We ran r²SCAN's bands fitted to HSE06's (with spin-orbit coupling) on BiInSe3 (bismuth indium selenide) (space group P21/m, monoclinic) and found that its band gap of the bands used, in HSE06 with spin-orbit coupling is 1.00 eV. We ran Boltzmann equation in r²SCAN on ScAlCO (space group P63mc, hexagonal) and found that its share of the lattice thermal conductivity that is tunnelling between modes at 300 K by the Boltzmann equation in r2SCAN is 0.59 %, its ratio of the best direction's lattice thermal conductivity to the worst's at 300 K by the Boltzmann equation in r2SCAN is 1.17, its lattice thermal conductivity in its worst direction at 300 K by the Boltzmann equation in r2SCAN is 23.79 W/(m K), its mean width of the phonons, as a share of their frequency, at 300 K by the Boltzmann equation in r2SCAN is 0.93 % and its mean lattice thermal conductivity in r2SCAN at 300 K is 26.4 W/(m K).